crystal & space group & case & method & hole mass (harmonic mean over directions) [m_e] \\
\hline
Ga$_2$AlAs$_3$ & P6$_3$mc, hexagonal & - & optB88-vdW & 0.077 \\
Ge$_2$SSe & - & freestanding sheet, isotropic in-plane strain of +1.2% & LDA & 0.376 \\